Simulation summary

At the LDA level, a parallel GaSe bilayer along the AbbA BccB → AbbA CaaC sliding path (stacking listed bottom to top, anions in uppercase) (remark: not checked against measurements) shows a fixed lattice constant (a = a_monolayer) of 3.706 Å, a Δ(V_vac,top − V_vac,bottom) of 61.7 mV, an out-of-plane 2D switchable polarisation (magnitude of ΔP_z/2) of 0.273 pC/m, a potential energy barrier for sliding one layer over the other of 14.63 meV per unit cell, a sliding energy barrier per unit area of 1.229 meV/Å² and a τ_max for interlayer sliding of 293 MPa.

At the rev-vdW-DF2 level, an antiparallel bilayer of HfSe2 sliding from AbC AcB to AbC BaC stacking (sites lettered from the bottom, anions in capitals) (remark: not checked against measurements) shows a fixed lattice constant (a = a_monolayer) of 3.734 Å, a Δ(V_vac,top − V_vac,bottom) of -161.0 mV, an out-of-plane 2D switchable polarisation (magnitude of ΔP_z/2) of 0.713 pC/m, a single-layer 2D elastic constant C11 of 72.4 N/m and a single-layer 2D elastic constant C12 of 13.2 N/m.

At the optB86b-vdW level, an antiparallel bilayer of SnSe2 sliding from AbC AcB to AbC BaC stacking (at -4% biaxial strain, sites lettered from the bottom, anions in capitals) (remark: not checked against measurements) shows a strained lattice constant a (fixed at the isolated layer's value at this strain) of 3.678 Å, a Δ(V_vac,top − V_vac,bottom) of -37.6 mV, an out-of-plane 2D switchable polarisation (magnitude of ΔP_z/2) of 0.166 pC/m, a single-layer 2D elastic constant C11 of 85.0 N/m and a single-layer 2D elastic constant C12 of 26.1 N/m.

At the r2SCAN+rVV10 level, a 3-layer stack of BN in Ab Bc Cb stacking (sites lettered from the bottom, anions in capitals) shows a fixed lattice constant (a = a_monolayer) of 2.498 Å.